DFT results

Formula & Symmetry & Theory & Result \\
\hline
Ba2AuGa & P21/m & DFT (r2SCAN) & 400–700 nm absorption cross section per volume of a sphere in water in the small-particle limit 28 μm²/μm³; 700–1350 nm absorption cross section per volume of a sphere in water in the small-particle limit 7.3 μm²/μm³ \\
C6H7N2NaO6 & P-1 & r2SCAN+rVV10 & C44 9.8 GPa; C55 15.5 GPa; C66 9.3 GPa; C14 -2.4 GPa; C15 -2.2 GPa; C16 -3.1 GPa \\